compound & space group & theory & E$_{f}$ [eV per atom] \\
\hline
hexagonal Mn$_{2}$PtBe$_{3}$ & P6$_{3}$/mmc, no. 194 & PBE & -0.33 \\
orthorhombic MgFeTi$_{4}$O$_{10}$ & Amm2, no. 38 & r2SCAN+U & -3.06 \\
triclinic CsKCo$_{2}$O$_{4}$ & P1, no. 1 & r2SCAN & -1.41 \\
orthorhombic Gd$_{2}$LuFeO$_{6}$ & Cmc2$_{1}$, no. 36 & r2SCAN & -3.25 \\
tetragonal Li$_{7}$Pr$_{2}$C & P4/nmm, no. 129 & r2SCAN+rVV10 & 0.00 \\
PbF3 & R-3 & PBE & -2.05 \\
Fr9Mn2O2F9 & I4/mmm & r2SCAN+U & -2.59 \\
VO2F & Pmn21 & r2SCAN+U+rVV10 & -2.42 \\
orthorhombic Sc$_{5}$Rh & Cmcm, no. 63 & PBE & -0.31 \\
Nb7Ni6 & R-3m & PBE & -0.23 \\
Cs2OsO4 & P-62m & r2SCAN & -1.54 \\
monoclinic Na$_{3}$Mn$_{3}$BiP$_{2}$ & C2/m, no. 12 & r2SCAN+rVV10 & -0.55 \\
tetragonal CsCaSb & P4/nmm, no. 129 & PBE & -0.84 \\
monoclinic BiCoAsO$_{6}$ & C2, no. 5 & r2SCAN & -1.30 \\
tetragonal KMnVO$_{4}$ & I$\bar{4}$, no. 82 & r2SCAN+U & -2.31 \\
tetragonal sodium lutetium double tungstate & I$\bar{4}$, no. 82 & r2SCAN & -2.71 \\
orthorhombic AgPbBiFe$_{2}$S$_{6}$ & Imm2, no. 44 & r2SCAN & -0.45 \\
monoclinic Be$_{2}$Ti$_{5}$O$_{12}$ & P2/m, no. 10 & r2SCAN+U & -3.16 \\
CuSeS8 & C2 & PBE & 0.03 \\
monoclinic SrTi(PO$_{4}$)$_{2}$ & C2/m, no. 12 & r2SCAN & -2.95 \\
tetragonal RuIrCu$_{2}$Zn$_{4}$ & P4/mmm, no. 123 & r2SCAN & -0.12 \\
K4Au3I & R-3m & r2SCAN & -0.63 \\
rhombohedral lithium phosphide & R3m, no. 160 & LAK & -0.73 \\
orthorhombic Sr$_{3}$Bi$_{2}$Mn$_{2}$O$_{9}$ & Imm2, no. 44 & r2SCAN & -2.25 \\